- Be$_{3}$CoS$_{4}$ (space group #121): DFT (r2SCAN) shear modulus 56 GPa, Young's modulus 140 GPa
- KUS$_{3}$ (space group #63): DFT (r2SCAN) shear modulus 20 GPa, Young's modulus 51 GPa